Relaxed structures from a DFT study of an As vacancy near the interface of Al2O3 on In0.5Ga0.5As(110)

They can include metastable forms and reference structures, such as a clean host or a free molecule. Learned potentials proposed many of the starting structures, and made any amorphous part.

A periodic cell (Al60As53Ga30H4In24O90, net moment 1 μB), relaxed in r2SCAN:
261
Lattice="11.849 0 0 0 12.4576 0 0.4713 -0.3127 30.4117" pbc="T T T"
As 1.66 4.098 0.169
As 1.66 8.198 0.193
As 7.383 8.268 0.205
As 1.643 12.391 0.325
As 7.844 4.156 0.447
Ga 3.121 6.147 0.504
Ga 9.103 1.922 0.659
Ga 8.922 6.47 0.695
Ga 8.954 10.053 0.741
As 7.751 12.294 0.808
Ga 2.76 2.056 0.88
Ga 2.752 10.262 0.851
H 8.551 12.309 2.095
In 0.257 4.085 2.398
In 6.148 4.115 2.526
In 0.311 8.177 2.451
In 6.087 8.163 2.499
In 0.198 12.311 2.525
As 4.478 2.067 2.626
As 4.464 6.111 2.601
As 10.471 6.16 2.581
As 4.432 10.207 2.638
As 10.515 1.988 2.653
As 10.474 10.197 2.653
In 5.871 12.349 2.722
As 1.723 4.038 4.625
As 7.703 4.019 4.646
As 1.779 8.137 4.636
As 7.667 8.153 4.617
Ga 9.044 1.933 4.687
Ga 3.1 1.975 4.71
Ga 3.163 6.069 4.687
Ga 9.075 6.102 4.668
Ga 3.107 10.226 4.733
Ga 9.031 10.225 4.675
As 1.764 12.318 4.651
As 7.642 12.315 4.689
In 0.16 3.98 6.745
In 0.161 8.127 6.698
In 6.097 8.113 6.732
As 10.412 10.209 6.72
In 0.167 12.286 6.733
As 4.482 1.917 6.765
As 10.41 1.897 6.764
In 6.111 3.977 6.75
As 4.497 6.037 6.759
As 10.41 6.054 6.757
As 4.507 10.202 6.768
In 6.085 12.297 6.802
Ga 3.102 1.891 8.831
As 7.698 3.938 8.848
Ga 3.115 6.01 8.811
As 1.759 8.097 8.781
As 7.699 8.091 8.815
Ga 3.134 10.172 8.829
Ga 9.056 10.176 8.788
As 1.761 12.252 8.817
Ga 9.066 1.872 8.865
As 1.722 3.95 8.87
Ga 9.063 6.015 8.855
As 7.697 12.256 8.86
As 10.413 10.143 10.838
As 4.474 1.845 10.89
In 6.098 3.895 10.934
As 4.502 5.969 10.854
As 10.419 5.971 10.945
In 6.109 8.031 10.907
In 12.016 8.056 10.866
As 4.531 10.13 10.879
In 0.171 12.226 10.91
In 6.082 12.253 10.931
As 10.416 1.848 10.962
In 0.195 3.907 11.044
Ga 8.941 10.153 12.822
Ga 3.14 5.884 12.899
As 1.785 7.996 12.92
Ga 3.148 10.084 12.921
Ga 3.141 1.857 12.976
As 7.703 7.995 12.998
As 1.819 12.178 12.957
As 7.655 12.256 13.024
Ga 9.111 1.858 13.095
As 7.648 3.884 13.072
Ga 9.09 5.893 13.059
As 1.736 3.872 13.182
In 11.77 7.955 14.773
As 10.325 10.102 14.788
In 11.916 12.165 14.902
As 4.416 5.938 15.026
As 4.494 10.061 15.007
As 4.557 1.761 15.057
As 10.722 1.998 15.096
As 10.57 5.664 15.079
In 6.068 7.974 15.065
In 6.084 3.858 15.216
In 6.166 12.145 15.204
In 0.963 3.836 15.893
Ga 2.446 6.319 16.538
Ga 2.735 9.817 16.711
Ga 2.818 1.769 16.794
Ga 8.978 10.11 16.817
Ga 9.354 1.361 17.001
Ga 9.107 5.899 17.042
As 1.713 12.057 16.958
As 8.033 3.631 17.125
As 0.981 8.169 17.074
As 7.636 7.926 17.198
As 7.678 12.124 17.342
H 3.485 9.374 18.138
O 3.396 6.619 18.207
O 10.346 10.171 18.251
H 7.296 3.616 18.461
O 11.846 3.3 18.66
O 10.536 0.809 18.826
O 3.397 1.505 18.83
O 9.947 5.65 18.918
O 4.974 4.158 19.068
Al 10.957 11.588 19.137
Al 2.144 0.195 19.27
Al 3.807 8.033 19.272
Al 3.822 5.412 19.362
Al 11.316 4.709 19.454
O 5.241 9.133 19.526
Al 7.057 8.545 19.598
O 8.047 9.991 19.638
Al 9.755 9.266 19.68
O 0.731 11.298 19.763
Al 11.345 2.063 19.856
Al 3.988 2.778 19.902
O 8.803 7.813 19.901
O 2.751 4.216 20.126
O 3.212 11.289 20.144
O 6.25 11.671 20.075
O 1.172 1.374 20.289
Al 6.222 4.114 20.34
Al 8.935 6.172 20.277
O 4.533 6.707 20.338
O 2.247 8.43 20.262
Al 4.877 10.66 20.34
O 5.896 2.396 20.402
O 0.635 5.771 20.434
O 7.301 5.51 20.489
Al 1.849 10.172 20.472
O 11.288 8.689 20.628
O 10.052 10.933 20.705
Al 8.074 11.306 20.736
Al 6.281 0.778 20.77
O 10.612 3.703 20.788
Al 0.769 7.518 20.874
O 8.026 0.644 21.065
O 6.716 8.051 21.373
Al 1.705 4.687 21.465
Al 5.865 6.469 21.509
O 10.696 1.28 21.599
O 3.538 2.295 21.634
Al 1.874 1.861 21.795
O 5.371 4.651 21.825
O 9.751 6.075 21.908
Al 11.177 10.101 21.918
O 5.173 0.494 22.058
O 1.196 10.056 22.118
O 4.971 10.255 22.103
Al 9.038 1.525 22.156
Al 10.048 4.335 22.317
O 1.097 3.295 22.45
O 7.752 10.593 22.371
Al 6.47 9.343 22.537
O 8.65 3.222 22.643
O 2.615 5.542 22.683
O 0.548 7.181 22.68
Al 11.464 0.535 22.997
O 1.416 0.593 22.96
Al 4.783 2.057 22.977
Al 10.607 7.287 22.996
O 5.146 6.725 23.093
O 10.412 9.015 23.127
Al 4.73 11.68 23.225
Al 4.328 5.136 23.306
O 11.04 11.359 23.265
O 8.924 0.554 23.657
O 11.088 4.493 23.716
Al 1.952 9.757 23.684
O 2.872 8.273 23.808
O 6.39 2.028 23.892
Al 1.949 6.718 23.89
Al 7.941 11.505 23.927
O 4.253 3.517 24.007
Al 7.526 3.356 24.131
O 3.204 10.969 24.123
O 4.052 0.828 24.152
O 6.147 8.812 24.165
O 6.231 11.767 24.163
O 11.159 1.671 24.312
Al 0.434 3.104 24.266
Al 4.517 7.754 24.367
Al 2.315 0.672 24.492
O 10.131 6.847 24.626
Al 10.707 10.15 24.561
O 6.852 4.821 24.658
O 2.037 2.354 24.927
O 3.606 6.117 24.879
O 0.686 9.78 24.882
O 8.857 10.39 24.928
Al 9.494 1.375 25.186
Al 5.957 0.725 25.274
O 8.785 3.005 25.343
Al 11.224 5.444 25.255
O 0.906 6.488 25.373
Al 3.683 2.889 25.55
O 12.073 3.937 25.835
O 7.699 0.535 25.927
Al 6.543 8.592 25.885
O 2.049 -0.104 26.036
Al 3.314 11.115 25.954
O 7.516 7.093 26.059
O 4.803 8.278 26.093
Al 9.265 7.13 26.159
O 4.987 1.895 26.331
Al 6.832 5.397 26.292
O 10.763 10.399 26.342
O 4.921 11.578 26.289
Al 3.774 5.706 26.617
O 2.983 4.083 26.712
Al 0.639 10.028 26.746
O 10.084 1.494 26.84
O 10.189 5.739 26.75
O 2.508 9.801 26.806
Al 8.978 10.192 26.758
O 7.127 9.912 26.896
Al 8.973 3.135 27.138
O 5.359 5.557 27.084
Al 1.175 6.901 27.133
Al 1.312 3.749 27.224
O 9.436 8.466 27.286
O 2.892 7.054 27.409
O 7.722 4.396 27.484
Al 3.727 8.655 27.493
O 12.139 8.359 27.567
Al 7.914 0.419 27.696
Al 5.75 10.827 27.671
Al 1.751 0.399 27.813
O 0.934 2.054 27.789
O 0.741 5.346 27.933
O 0.485 11.54 27.942
O 9.073 11.549 27.963
Al 4.946 1.308 28.082
Al 11.074 1.928 28.214
O 8.039 2.066 28.247
O 6.274 -0.031 28.277
O 3.38 0.642 28.261
O 10.398 3.582 28.286
Al 10.853 5.284 28.338
O 4.734 9.668 28.452
Al 10.658 8.326 28.618
Al 10.717 11.55 28.786
Al 6.962 3.392 28.863
O 5.432 2.662 29.019
O 10.519 6.676 29.343
O 10.7 0.783 29.485
O 10.585 9.881 29.488
H 4.663 5.839 29.77

A periodic cell (Al60As53Ga30H4In24O90, charge +1), relaxed in r2SCAN:
261
Lattice="11.849 0 0 0 12.4576 0 0.4713 -0.3127 30.4117" pbc="T T T"
As 1.854 4.262 0.059
As 1.81 8.289 0.114
As 1.937 0.175 0.159
As 7.446 8.296 0.235
Ga 3.3 6.279 0.446
Ga 3.297 2.36 0.499
As 7.868 4.142 0.459
Ga 2.946 10.398 0.539
Ga 9.15 1.917 0.659
Ga 8.962 6.474 0.692
Ga 9.035 10.041 0.795
As 7.838 12.29 0.822
H 8.666 12.324 2.091
In 0.435 -0.022 2.336
In 0.447 4.159 2.262
In 0.441 8.251 2.359
As 10.614 6.21 2.501
In 6.179 8.277 2.516
As 4.529 10.322 2.483
As 10.686 2.067 2.552
As 4.655 2.169 2.555
In 6.289 4.209 2.587
As 4.605 6.206 2.58
As 10.674 10.316 2.589
In 5.997 -0.028 2.712
As 1.917 -0.028 4.541
As 1.879 4.141 4.518
As 7.826 -0.036 4.636
Ga 9.238 2.032 4.597
Ga 3.248 2.083 4.585
As 7.916 4.132 4.629
Ga 3.302 6.177 4.629
Ga 9.265 6.219 4.598
As 1.919 8.236 4.559
As 7.868 8.28 4.553
Ga 3.241 10.332 4.58
Ga 9.238 10.351 4.616
In 0.361 -0.046 6.643
As 4.674 2.028 6.637
In 0.333 4.099 6.619
In 6.287 8.247 6.638
In 0.348 8.251 6.646
As 4.677 10.318 6.614
In 6.265 -0.054 6.722
As 10.598 2.013 6.68
In 6.291 4.094 6.686
As 4.694 6.166 6.674
As 10.602 6.182 6.695
As 10.611 10.335 6.677
As 1.978 -0.075 8.729
Ga 3.33 2.011 8.697
As 1.963 4.08 8.7
Ga 3.33 6.154 8.709
As 1.964 8.229 8.735
As 7.893 8.236 8.731
Ga 3.34 10.299 8.675
Ga 9.256 10.314 8.731
As 7.89 -0.075 8.779
Ga 9.249 2.001 8.754
As 7.894 4.078 8.78
Ga 9.247 6.162 8.764
As 4.731 10.264 10.725
In 0.396 -0.081 10.82
As 4.727 1.98 10.763
As 10.642 1.991 10.82
In 0.383 4.06 10.779
As 4.713 6.123 10.773
As 10.652 6.135 10.845
In 0.39 8.216 10.831
In 6.338 8.182 10.825
As 10.649 10.296 10.786
In 6.309 -0.102 10.853
In 6.331 4.06 10.875
Ga 3.353 10.291 12.739
Ga 3.368 1.992 12.793
Ga 3.292 6.098 12.76
Ga 9.292 10.275 12.827
As 1.982 -0.114 12.922
As 7.949 -0.078 12.912
Ga 9.319 1.968 12.905
As 1.941 4.029 12.889
As 8.009 8.145 12.896
As 1.985 8.204 12.938
As 7.968 4.063 12.98
Ga 9.427 6.079 12.994
As 4.874 10.343 14.64
As 4.767 6.052 14.772
As 4.74 1.976 14.884
In 6.328 8.187 14.88
As 10.559 10.169 14.939
In 6.444 -0.079 15.047
As 10.71 1.896 15.008
In 0.352 12.215 15.011
In 6.41 3.943 15.09
In 0.444 8.229 15.093
In 0.656 3.864 15.223
As 10.859 5.994 15.188
Ga 2.697 2.311 16.193
Ga 3.369 7.003 16.413
Ga 3.656 10.707 16.664
Ga 8.97 10.027 16.836
As 2.093 0.11 16.991
Ga 9.377 1.295 16.994
As 8.19 3.66 17.076
Ga 9.25 5.96 17.094
As 7.638 7.895 17.124
As 2.115 8.85 17.165
As 7.682 12.095 17.336
H 4.681 10.834 17.841
O 3.336 6.255 18.148
H 7.285 3.746 18.291
O 10.234 9.866 18.29
O 10.59 0.501 18.719
O 10.028 5.771 18.83
Al 10.887 11.279 19.124
O 11.63 3.098 19.188
O 4.974 3.842 19.297
Al 3.53 7.703 19.319
Al 2.362 -0.024 19.432
Al 3.779 5.101 19.363
O 4.983 8.795 19.414
O 0.719 11.054 19.524
Al 11.056 4.61 19.642
Al 6.946 8.341 19.584
O 3.926 0.986 19.671
O 7.885 9.842 19.72
Al 9.582 9.075 19.779
Al 11.36 1.573 19.888
O 8.624 7.594 19.882
O 5.968 11.443 20.144
O 2.638 3.998 20.158
O 3.079 10.9 20.191
Al 3.925 2.643 20.292
O 2.036 8.14 20.345
Al 4.71 10.279 20.324
O 1.21 1.063 20.37
Al 8.867 5.934 20.377
O 4.308 6.452 20.363
Al 1.638 9.9 20.433
O 7.142 5.395 20.542
O 0.469 5.585 20.56
Al 5.599 0.593 20.696
Al 6.152 3.958 20.661
O 11.122 8.508 20.708
O 10.01 10.78 20.686
Al 7.71 11.232 20.746
O 9.742 4.276 20.783
O 7.66 0.539 21.037
Al 0.557 7.313 21.03
O 5.714 2.315 21.071
O 6.535 7.923 21.339
O 10.459 1.282 21.539
Al 1.579 4.507 21.513
Al 5.661 6.375 21.549
Al 1.677 1.73 21.92
O 3.278 2.339 21.957
O 5.223 4.635 21.983
Al 11.021 10.01 21.979
Al 8.697 1.458 22.098
O 1.03 9.965 22.108
O 4.854 9.961 22.113
O 4.732 0.283 22.211
O 9.372 6.231 22.187
O 0.756 3.165 22.393
O 7.593 10.47 22.397
Al 9.598 4.46 22.508
Al 6.392 9.142 22.583
O 8.356 3.147 22.73
O 2.421 5.392 22.769
O 12.196 7.078 22.808
Al 11.172 0.509 23.025
O 1.156 0.51 23.072
Al 4.646 1.947 23.099
O 4.913 6.725 23.105
Al 10.412 7.274 23.158
O 10.26 8.988 23.214
Al 4.617 11.347 23.226
O 10.856 11.311 23.274
Al 4.166 5.086 23.421
O 8.743 0.476 23.614
Al 1.798 9.708 23.7
O 10.815 4.467 23.771
O 2.679 8.202 23.863
Al 7.779 11.416 23.947
O 6.235 1.856 23.98
Al 1.78 6.623 23.956
O 4.206 3.484 24.136
O 3.109 10.886 24.144
Al 7.272 3.251 24.242
O 6.057 8.692 24.229
O 6.054 11.641 24.191
O 10.889 1.639 24.333
Al 12.01 3.064 24.276
Al 4.337 7.71 24.431
O 3.832 0.979 24.506
Al 2.064 0.698 24.593
Al 10.567 10.131 24.617
O 6.703 4.769 24.752
O 10.003 6.859 24.798
O 1.776 2.382 24.933
O 3.457 6.067 24.934
O 0.548 9.774 24.905
O 8.722 10.35 24.981
Al 9.243 1.284 25.212
Al 5.788 0.599 25.348
Al 11.029 5.394 25.335
O 8.55 2.912 25.431
O 0.753 6.378 25.435
Al 3.616 2.679 25.579
O 7.584 0.386 25.938
O 11.825 3.861 25.868
Al 6.397 8.495 25.957
Al 3.17 11.103 25.986
O 1.827 -0.199 26.062
O 4.646 8.264 26.148
O 7.354 7.006 26.19
Al 9.096 7.059 26.296
O 4.799 11.524 26.335
Al 6.657 5.313 26.399
O 10.634 10.335 26.4
O 5.094 1.916 26.471
O 2.873 3.94 26.716
Al 3.611 5.583 26.654
O 9.979 5.629 26.838
O 2.39 9.766 26.843
Al 0.526 9.985 26.778
Al 8.848 10.118 26.808
O 9.858 1.375 26.881
O 6.992 9.823 26.949
Al 8.765 3.058 27.214
Al 1.182 3.641 27.15
O 5.182 5.505 27.176
Al 1.039 6.809 27.178
O 2.753 6.966 27.429
O 9.302 8.412 27.38
O 7.501 4.291 27.609
O 12.029 8.29 27.585
Al 3.559 8.591 27.566
Al 7.825 0.326 27.717
Al 5.628 10.742 27.709
O 0.791 1.986 27.793
Al 1.626 0.334 27.91
O 0.608 5.227 27.933
O 3.292 0.692 28.036
O 8.952 11.45 28.032
O 12.226 11.461 28.003
Al 4.908 1.209 28.111
Al 10.934 1.846 28.175
O 6.182 -0.138 28.324
O 7.825 1.966 28.31
O 10.229 3.477 28.314
Al 10.733 5.17 28.374
O 4.575 9.634 28.538
Al 10.57 8.267 28.654
Al 10.612 11.48 28.811
Al 6.81 3.28 29.021
O 5.282 2.427 29.343
O 10.49 6.602 29.365
O 10.638 0.726 29.483
O 10.563 9.821 29.521
H 4.927 5.965 29.794

A periodic cell (Al60As53Ga30H4In24O90, net moment 1 μB), relaxed in r2SCAN:
261
Lattice="11.849 0 0 0 12.4576 0 0.4713 -0.3127 30.4117" pbc="T T T"
As 1.852 4.267 0.057
As 1.799 8.301 0.117
As 1.929 0.18 0.167
As 7.446 8.294 0.228
Ga 3.29 6.291 0.445
Ga 3.295 2.364 0.497
As 7.866 4.141 0.459
Ga 2.933 10.406 0.563
Ga 9.15 1.912 0.655
Ga 8.963 6.469 0.685
Ga 9.035 10.038 0.79
As 7.834 12.288 0.818
H 8.658 12.322 2.09
In 0.427 -0.013 2.345
In 0.446 4.17 2.262
In 0.432 8.261 2.364
As 10.681 2.078 2.546
As 10.607 6.218 2.5
In 6.176 8.286 2.511
As 4.525 10.332 2.49
As 4.645 2.181 2.554
In 6.279 4.222 2.582
As 4.595 6.22 2.576
As 10.664 10.325 2.589
In 5.991 -0.014 2.711
As 1.906 -0.012 4.546
As 1.868 4.16 4.519
As 7.814 -0.016 4.635
Ga 3.238 2.101 4.588
Ga 9.227 2.051 4.59
As 7.903 4.152 4.622
Ga 3.292 6.196 4.628
Ga 9.255 6.237 4.599
As 1.907 8.255 4.561
As 7.856 8.298 4.552
Ga 3.233 10.348 4.588
Ga 9.226 10.37 4.619
As 4.656 2.055 6.637
In 0.321 4.124 6.625
In 6.274 8.272 6.643
As 4.663 10.343 6.619
In 0.35 -0.023 6.653
In 6.248 -0.026 6.725
As 10.585 2.037 6.665
In 6.274 4.12 6.68
As 4.677 6.194 6.67
As 10.586 6.207 6.692
In 0.333 8.277 6.651
As 10.593 10.362 6.678
As 1.96 -0.042 8.737
Ga 3.314 2.047 8.707
Ga 9.231 2.031 8.737
As 1.942 4.114 8.704
Ga 3.31 6.188 8.709
As 1.942 8.264 8.736
As 7.874 8.268 8.733
Ga 3.321 10.332 8.684
Ga 9.236 10.348 8.738
As 7.867 -0.041 8.779
As 7.876 4.11 8.764
Ga 9.231 6.194 8.769
As 4.703 10.305 10.733
In 0.383 -0.05 10.842
As 4.69 2.023 10.773
As 10.632 2.025 10.78
In 0.374 4.098 10.805
As 4.69 6.167 10.764
As 10.632 6.17 10.842
In 6.314 8.227 10.832
In 0.363 8.257 10.838
As 10.621 10.338 10.79
In 6.276 -0.056 10.856
In 6.302 4.097 10.854
Ga 3.25 6.136 12.745
Ga 3.338 2.034 12.828
Ga 3.315 10.34 12.752
Ga 9.263 10.335 12.842
As 1.948 -0.067 12.949
As 7.908 -0.028 12.913
Ga 9.298 2.008 12.851
As 1.912 4.069 12.915
As 7.949 4.109 12.933
As 1.952 8.249 12.939
As 7.986 8.198 12.894
Ga 9.402 6.129 12.999
As 4.734 6.108 14.739
As 4.835 10.381 14.656
As 4.633 2.015 14.928
As 10.718 1.983 14.908
In 6.3 8.233 14.878
As 10.548 10.248 14.942
In 6.363 -0.004 15.041
In 6.317 3.958 14.982
In 0.392 8.27 15.096
In 0.355 12.297 15.091
As 10.847 6.011 15.153
In 0.737 3.9 15.342
Ga 3.317 7.01 16.393
Ga 2.853 2.583 16.645
Ga 9.158 1.482 16.688
Ga 3.598 10.753 16.68
Ga 8.969 10.084 16.84
As 2.12 0.223 17.012
As 8.093 3.775 16.968
Ga 9.258 6.017 17.059
As 7.636 7.94 17.11
As 2.076 8.859 17.167
As 7.676 12.177 17.317
H 4.638 10.816 17.857
O 3.35 6.255 18.125
H 7.2 3.749 18.187
O 10.232 9.851 18.29
O 10.618 0.436 18.802
O 10.023 5.728 18.8
Al 10.913 11.245 19.143
O 11.672 3.069 19.234
O 5.01 3.798 19.322
Al 3.793 5.043 19.289
Al 3.553 7.659 19.324
Al 2.363 -0.067 19.43
O 4.991 8.764 19.419
O 0.741 10.99 19.537
Al 11.063 4.58 19.626
Al 6.957 8.322 19.567
O 3.954 0.937 19.694
O 7.892 9.822 19.716
Al 9.591 9.052 19.776
Al 11.379 1.528 19.894
O 8.634 7.567 19.865
O 2.659 3.981 20.157
O 3.097 10.869 20.214
O 5.988 11.415 20.155
Al 3.921 2.609 20.27
O 4.339 6.385 20.326
Al 4.726 10.253 20.322
O 1.231 1.017 20.395
Al 8.874 5.904 20.356
O 2.062 8.095 20.357
Al 1.668 9.855 20.444
O 7.157 5.358 20.535
O 0.473 5.556 20.557
Al 5.594 0.564 20.699
Al 6.166 3.921 20.689
O 11.131 8.466 20.713
O 10.013 10.727 20.703
Al 7.735 11.209 20.749
O 9.749 4.257 20.771
Al 0.57 7.278 21.026
O 7.679 0.511 21.053
O 5.719 2.282 21.122
O 6.553 7.891 21.328
Al 1.593 4.478 21.502
Al 5.673 6.345 21.53
O 10.479 1.272 21.573
Al 1.694 1.702 21.928
O 3.29 2.319 21.954
O 5.268 4.617 22.015
Al 11.039 9.976 21.981
Al 8.72 1.432 22.103
O 1.046 9.926 22.117
O 4.873 9.927 22.117
O 4.741 0.25 22.225
O 9.38 6.21 22.179
O 0.78 3.142 22.41
O 7.607 10.437 22.401
Al 9.608 4.439 22.495
Al 6.41 9.106 22.574
O 8.369 3.126 22.731
O 2.431 5.368 22.765
O 0.358 7.048 22.807
Al 11.191 0.486 23.039
O 1.175 0.491 23.095
Al 4.673 1.932 23.078
O 4.9 6.723 23.075
Al 10.422 7.25 23.148
O 10.278 8.963 23.225
Al 4.638 11.311 23.228
O 10.876 11.286 23.277
Al 4.178 5.071 23.413
O 8.756 0.452 23.626
Al 1.813 9.687 23.706
O 10.82 4.444 23.765
Al 1.79 6.599 23.946
O 2.686 8.179 23.873
Al 7.793 11.389 23.941
O 6.251 1.839 23.988
O 4.223 3.468 24.131
Al 7.287 3.235 24.241
O 6.08 8.658 24.225
O 3.131 10.856 24.152
O 6.071 11.616 24.201
Al 12.022 3.042 24.27
O 10.907 1.612 24.353
Al 4.35 7.69 24.421
O 3.85 0.97 24.512
Al 2.085 0.689 24.606
Al 10.583 10.111 24.62
O 6.722 4.753 24.759
O 10.012 6.835 24.791
O 3.481 6.047 24.932
O 0.565 9.757 24.914
O 1.79 2.369 24.958
O 8.738 10.331 24.983
Al 9.253 1.263 25.218
Al 5.801 0.586 25.346
Al 11.037 5.373 25.326
O 8.563 2.893 25.434
O 0.767 6.355 25.43
Al 3.639 2.663 25.573
O 7.593 0.373 25.949
O 11.831 3.843 25.862
Al 6.41 8.476 25.955
Al 3.186 11.082 25.987
O 1.848 -0.217 26.069
O 4.658 8.249 26.14
O 7.368 6.989 26.196
Al 9.11 7.042 26.291
O 4.811 11.511 26.343
Al 6.672 5.297 26.403
O 10.648 10.321 26.405
O 5.11 1.901 26.477
O 2.894 3.926 26.716
Al 3.63 5.567 26.652
O 9.993 5.613 26.836
O 2.404 9.748 26.849
Al 0.541 9.968 26.781
Al 8.86 10.102 26.807
O 9.865 1.358 26.89
O 7.006 9.805 26.947
Al 1.2 3.618 27.129
Al 8.776 3.038 27.216
O 5.199 5.494 27.184
Al 1.054 6.788 27.169
O 2.767 6.949 27.427
O 9.317 8.394 27.376
O 7.514 4.274 27.611
O 12.043 8.269 27.582
Al 3.576 8.572 27.561
Al 7.836 0.31 27.723
Al 5.643 10.724 27.71
O 0.804 1.971 27.793
Al 1.641 0.319 27.912
O 0.623 5.206 27.924
O 8.963 11.433 28.034
O 12.241 11.444 28.006
O 3.305 0.678 28.05
Al 4.922 1.192 28.114
Al 10.948 1.832 28.177
O 6.195 -0.157 28.334
O 7.836 1.95 28.319
O 10.24 3.461 28.318
Al 10.75 5.153 28.369
O 4.594 9.61 28.531
Al 10.584 8.251 28.651
Al 10.625 11.465 28.807
Al 6.819 3.266 29.021
O 5.29 2.416 29.345
O 10.5 6.585 29.361
O 10.648 0.71 29.483
O 10.573 9.805 29.518
H 4.911 5.987 29.788
